With DFT (r2SCAN), we obtain for BiRh$_2$O$_5$ (Pnma, No. 62) a 6s-projected local density of states at the Fermi level per eV per bismuth atom of 0.10, a 6p-projected local density of states at the Fermi level per eV per bismuth atom of 0.052, a 4d-projected local density of states at the Fermi level per eV per rhodium atom of 0.67 and a 2p-projected local density of states at the Fermi level per eV per oxygen atom of 0.23.
Calculations on YAu$_2$Zn$_4$ (P4$_2$/mnm, No. 136) with DFT (r2SCAN) yield a Fermi-level density of states of 0.32 per eV per atom.
Calculations on Eu(BF4)2 (C2/m) with DFT (r2SCAN) yield a B quadrupolar coupling constant C$_Q$ (absolute value) of 0.096 MHz and a highest-frequency B NQR line of 0.054 MHz.
Calculations on Mg3Fe3(AsO4)4 (P21/c) with r2SCAN+U yield a number of electrons in occupied 3d states per Fe atom of 6.2, a centre of gravity of the occupied Fe 3d states with respect to the top of the valence band of -3.61 eV, a number of electrons in occupied 4s states per As atom of 0.5, a centre of gravity of the occupied As 4s states with respect to the top of the valence band of -10.11 eV, a number of electrons in occupied 4p states per As atom of 1.2 and a centre of gravity of the occupied As 4p states with respect to the top of the valence band of -6.35 eV.
With DFT (r2SCAN), we obtain for Mg$_5$Sn$_3$ (Cmmm, No. 65) a real dielectric function ε$_1$(633 nm) of -11 and an imaginary part of the dielectric function at 633 nm of 36.
With DFT (r2SCAN), we obtain for Zr$_2$PS (R3m, No. 160) a Fermi-level density of states of 0.68 per eV per atom.
With r2SCAN+rVV10, we obtain for I2Cl (C2) an energy offset between the first and second valence bands of 0.00 eV.
With DFT (r2SCAN), we obtain for Pr$_3$Sb$_5$O$_{12}$ (I$\bar{4}$3m, No. 217) a formation energy from the elements of -2.32 eV/atom.